{"compound": "α-Ga2O3", "space_group": "R-3c", "system": "As on O's site", "method": "r²SCAN", "distance from the As atom to its nearest neighbour, O (charge +7) [Å]": 1.82, "displacement of the As atom from the lattice site (charge +7) [Å]": 2.06}